formula & space group & system & method & E(ε) − E(0) [meV/atom] & half-trace of the in-plane stress tensor (compression negative) [GPa] \\
\hline
InSiS3 & P-31m & +0.5% biaxial strain in the (0001) plane & r2SCAN+D3(BJ) & 0.557 & 0.813 \\